Calculations on CCHCH2CHCCH2CH2CHO on Ru(0001) with rev-vdW-DF2 yield a d_min(C–Ru), adsorbate C to surface Ru of 2.01 Å, a d_min(H–Ru), adsorbate H to surface Ru of 1.87 Å, a d_min(O–Ru), adsorbate O to surface Ru of 2.06 Å, a largest C-C bond length inside the adsorbate of 1.53 Å, a longest intra-adsorbate C-H bond length of 1.21 Å and a r(C–O) within the adsorbate of 1.33 Å.